According to hybrid DFT (HSE06), GdZnSn2 [P4/nmm] (remark: doubtful: it includes the strain energy of another functional's geometry) has a formation energy from the elements of -0.48 eV atom⁻¹.